DFT results

bare Mo(110), reaction MoCl5 → MoCl4* + Cl* at a full inhibitor layer of p-toluidine (bound by toluidine → C7H8N* + ½ H2; 2.0 per nm²), less one molecule per cell,, 1.54 nm² cell, gas at 10 Pa by transition-state theory on rev-vdW-DF2//r2SCAN+rVV10 (remark: not checked against measurements; an upper limit; other bonds change too; with estimated vibrations) → log10 of the net rate per site in s⁻¹ at 250 °C, for this reaction in the absence of competing ones 4.1, log10 of the net rate per site in s⁻¹ at 400 °C, for this reaction in the absence of competing ones 4.1, log10 of the net rate per site in s⁻¹ at 550 °C, for this reaction in the absence of competing ones 4.0
CsCl-type RuAl(100) (Al-term.) + 1 H(ads) per cell, slab supercell with a 142 Å² surface area per side by r2SCAN + Boltzmann transport (remark: this method missed its lab check on pure metals; a wider cell would probably scatter more) → drift-momentum loss fraction 1 − p on electron scattering (specular = 0) 0.033, (ρ − ρ_bulk)·d per surface of a thick film 0.27 μΩ cm nm, per-defect diffuse scattering cross section 2.7 Å², increase in ρt over the clean surface, normalized to 1 defect per nm² 0.23 μΩ cm nm
amorphous Al2O3 film surface with an areal OH density of 7.2/nm², reaction O-H* + Hf(NEtMe)4 → O-Hf(NEtMe)3* + HNEtMe (Hf(NEtMe)4 = tetrakis(ethylmethylamido)hafnium), 2.22 nm² supercell, gas pressure 10 Pa by transition-state theory on ωB97M-V//r2SCAN+rVV10 (remark: r2SCAN+rVV10 missed its lab check on sticking probabilities; an upper limit; includes a surface proton's move; no saddle was found; one patch of a glass that a learned potential made; the slab has a lower form; with estimated vibrations) → log10 of the net rate per site in s⁻¹ at 150 °C, for this reaction in the absence of competing ones 4.1, log10 of the net rate per site in s⁻¹ at 250 °C, for this reaction in the absence of competing ones 4.1, log10 of the net rate per site in s⁻¹ at 350 °C, for this reaction in the absence of competing ones 4.0, log10 of the net rate per site in s⁻¹ at 450 °C, for this reaction in the absence of competing ones 4.0
As-doped 4H-SiC (P6₃mc, 0.781% of Si sites substituted, 3.8×10²⁰ cm⁻³), periodic supercell, dopant charge state q = 0, k site next to 4 C, undoped r2SCAN cell parameters, site point group 3m, SOC not included by r2SCAN (remark: the same calculation in HSE06 missed its lab check; another form is close in energy, and other methods may prefer it) → computed bandgap shift upon doping, measured between the host-like band edges -0.021 eV
B at the Σ9 (221)[1-10] symmetric tilt grain boundary in fcc Rh, interstitial, 1.15 solute atoms per nm² by PBEsol + Landauer transport (remark: the same calculation in r2SCAN missed its lab check on pure metals' clean boundaries; may not be converged) → solute-induced increase in specific grain boundary resistance 0.015 fΩ m², specific resistance (resistance × area) 0.422 fΩ m², ⟨R⟩, average electron reflection probability 48.6 %, ballistic Landauer conductance per unit area 1.153 ×10¹⁵ S/m²
La,Ce-codoped m-ZrO2 (P21/c), 12.5% La and 6.25% Ce per cation site, compensating V_O on 3.12% of O sites, unstressed, disorder represented by a single Zr26La4Ce2O62 quasirandom cell by r2SCAN+rVV10 → density ρ 5.921 g/cm^3, effective frequency of the polar phonons 310 cm⁻¹
t-phase Hf0.5Zr0.5O2 (P42/nmc) with 3.12% Mg (cation-site basis) and 1.56% compensating O vacancies (O-site basis), epitaxial constraint: polar phase (111), biaxial strain +1%, orientation of lowest energy for this phase, 1 SQS, Zr16Hf15MgO63 by r2SCAN (remark: the same calculation in r2SCAN+rVV10 missed its lab check; the tetragonal cell is distorted, and is tetragonal only on average) → relative energy with respect to the ferroelectric Pca2_1 film 31.6 meV per formula unit
polar orthorhombic (Pca21) HfO2 with Si on 3.12% of the cation sites, stress-free, one quasi-random Hf31SiO64 cell, uniform polarization reversal through the tetragonal structure by r2SCAN+rVV10 (remark: not checked against measurements) → polarisation switching barrier 37.8 meV per formula unit, energy offset of the reversed-polarization state from the starting state, without dopant migration 0.2 meV per formula unit, ½ΔP on switching, c-axis component 48.9 μC/cm2
clean W(110), surface W atom (bonded to H and 10 W, and to C of the adsorbate; level with the adsorbate-free surface's top heavy atom; one of 3 alike) beside reacted AlEt3 (split into C2H5Al (on W) and 2 × C2H5 (on W)), adsorption density 0.88 nm⁻² by r2SCAN+rVV10 (remark: other products may be lower) → bonded W–H distance 2.05 Å, W-W bond length (min) 2.68 Å, maximum bond distance r_max(W–W) 3.19 Å, r(W_surf–C_ads) 2.36 Å
amorphous MoO3, OH coverage 4.1 nm⁻² (native MoOx model), HfCl4 adsorbed on a full inhibitor layer of butylphosphonic acid (bound by BuPO3H2 + OH* → PC4H10O3* + H2O; 3.4 per nm²), less one molecule per cell,, 1.46 nm² supercell, gas pressure 10 Pa by transition-state theory on optB88-vdW//r2SCAN+rVV10 (remark: not checked against measurements; one patch of a glass that a learned potential made; the reference layer relaxed to a lower form; with estimated vibrations) → base-10 logarithm of the equilibrium fractional coverage of the intact adsorbate at 250 °C, without reactions -0.6
Ti on S's site in free-standing monolayer 1T-SnS2 by rev-vdW-DF2 (remark: the same atoms are lower as another defect; such values missed their lab check) → (1−/0) thermodynamic transition level above the valence band edge 1.59 eV, (1−/0) thermodynamic transition level below the conduction band edge -0.11 eV, (0/-1) transition level referenced to vacuum -5.35 eV
acid-hydrolytic rupture of the Si–N linkage of SiF3-N(SiH3)2 (a molecular model of silicon nitride) by H3O⁺ in aqueous media, 3 additional explicit water molecules, 1 M etchant, associative mechanism by PBE0-D3(BJ)/SMD//B3LYP-D4 (remark: this method missed its lab check) → relative Gibbs energy of the pre-reactive complex (25 °C, separated reactants as zero) 36.7 kJ/mol, Gibbs free energy of the first transition state (Si-O bond formation) relative to the separated reactants at 25 °C 61.1 kJ/mol, ΔG(INT1, adduct) at 25 °C relative to separated reactants 56.7 kJ/mol, relative Gibbs energy of the adduct INT2 (25 °C, separated reactants as zero) 60.0 kJ/mol, free energy of the H-transfer transition state TS3 relative to the isolated reactants at 25 °C 66.2 kJ/mol, free energy of adduct intermediate IM3 with respect to the isolated reactants at 25 °C 33.1 kJ/mol
polar orthorhombic (Pca21) Hf0.75Zr0.25O2 with La on 12.5% of the cation sites and compensating vacancies on 3.12% of the O sites, stress-free, one quasi-random Hf21Zr7La4O62 cell, single domain, axis 1 the long one and 3 along the polarization as counted from fluorite by PBEsol (remark: not checked against measurements; uncertain, as one strain is very soft; functionals disagree widely) → piezoelectric charge constant d33 1.0 pm/V
t-phase Hf0.5Zr0.5O2 (P42/nmc) with 6.25% Fe (cation-site basis) and 1.56% compensating O vacancies (O-site basis), unstressed, disorder represented by a single Hf15Zr15Fe2O63 quasirandom cell by r2SCAN+rVV10 (remark: not checked against measurements; the cell is held, and may deform if free) → ε_∞ (mean) 4.98
indium gallium oxide (amorphous, 1 In per 2 Ga), O atom (bonded to 2 In and 2 Ga; 3.09 Å from the defect) at an O vacancy holding one H (charge -1; as H on metal; the missing O was bonded to 2 In and 1 Ga; nearest metals Ga at 1.5 Å, In at 2.0 Å, In at 2.4 Å, Ga at 3.0 Å and Ga at 3.4 Å) by r2SCAN (remark: not checked against measurements; a learned potential made the glass; metals trap two of the electrons, and in HSE06 such forms are almost never as stable as charge +1; without the cell's charged background, about 0.2 eV higher per unit of positive charge; with the core hole its sign may differ) → O 1s BE shift (initial state only) vs. mean O BE of the defect-free film 0.36 eV, change in the atom's initial-state O 1s binding energy on introducing the defect -0.12 eV
boron segregated at the Cu(111)∥Ru(0001) coincidence interface, areal solute density 1/0.72 nm⁻², commensurate 13:12 surface cells, θ = 16.1°, ε(Ru) = -2.7%, -2.7% by RPBE (remark: the same calculation in r2SCAN missed its lab check; an idealized interface, with no sites tried inside the Ru; the conductor would break within itself first) → ΔW_sep per solute atom (Rice-Wang), solute on the Cu fracture surface, negative for embrittlement 1.56 eV
ruthenium monosilicide (RuSi) [Pm-3m], isolated 0.73 nm thick (100) slab, thickness 5 atomic layers, two Si-terminated surfaces, T = 300 K, I ∥ [011] by PBEsol on rescaled r2SCAN geometries (remark: not checked against measurements) → ballistic electrical conductance per unit width with a rigid -0.2 eV shift of the Fermi level 7.94 G₀/nm, ballistic electrical conductance per unit width with a rigid -0.1 eV shift of the Fermi level 8.56 G₀/nm, ballistic electrical conductance per unit width with a rigid +0.1 eV shift of the Fermi level 7.85 G₀/nm, ballistic electrical conductance per unit width with a rigid +0.2 eV shift of the Fermi level 7.49 G₀/nm
cleavage of the TiF4–CO bond in gas-phase TiF4(CO) by B2GP-PLYP-D3(BJ)//ωB97X-D3(BJ) (remark: not checked against measurements) → 0 K bond dissociation energy 0.15 eV
surface-bound CH3C(CH2)N on silicon-terminated NiSi2(111) by optB88-vdW//rev-vdW-DF2 (remark: the same calculation in rev-vdW-DF2 missed its lab check) → reaction energy to form it from the gases CH4, NH3 and H2 2.43 eV
fluorine-on-oxygen substitutional defect in amorphous indium-gallium-zinc oxide (In:Ga:Zn molar ratio of 4:1:1), O site, original bond lengths 2.07 Å (Ga) and 2.18, 2.19, 2.20 Å (In) by r2SCAN (remark: a learned potential made the glass; not checked against measurements; one site in one model) → reaction energy ΔE for V_O (charge +2) + ½F2 → filled site (charge +1) with E_F at the conduction band minimum (negative if favourable) -4.22 eV
Co(CO)3(NO) adsorbed on Si-terminated CoSi2(111) precovered with 2.7 O per nm², 1.12 nm² of surface per periodic cell by r2SCAN+rVV10//rev-vdW-DF2 (remark: the same calculation in rev-vdW-DF2 missed its lab check on clean surfaces; the surface itself rearranges) → adsorption energy E_ads (negative = bound) -0.61 eV, ΔΔE_ads vs. clean surface (positive = weaker binding) -0.15 eV
monoclinic hafnium oxide, H_i–F_i, total spin moment of 1 μB in the -1 charge state and 0 μB in the -2 charge state, with a metastable structure in the -1 charge state by HSE06 + one-dimensional multiphonon theory (remark: one charge is never the lowest (negative U); the pair isn't bound at some charges; depends on where the coupling is taken; such values missed their lab check badly, and real capture can be far faster) → direct non-radiative multiphonon capture cross-section for electrons at 300 K, defect initially in charge state -1 1.1e-19 cm², direct non-radiative multiphonon capture cross-section for electrons at 150 K, defect initially in charge state -1 1.2e-20 cm², direct non-radiative multiphonon capture cross-section for electrons at 450 K, defect initially in charge state -1 3.2e-19 cm², electron trapping coefficient at 300 K via direct multiphonon emission, trap charge state -1 prior to capture 9.9e-13 cm³/s, thermal activation energy of σ_n near 300 K, electron capture at q = -1 0.08 eV
gaseous CF2=CFCH=CH2, name: 1,1,2-trifluoro-1,3-butadiene by r2SCAN-D4//ωB97X-D3(BJ) (remark: not checked against measurements) → vertical detachment energy of the anion 1.12 eV
one sodium atom on an unsupported, defect-free monolayer of 1H-NbS2, adatom binding site, substrate supercell of 48 atoms by rev-vdW-DF2 → adatom-side work function 5.09 eV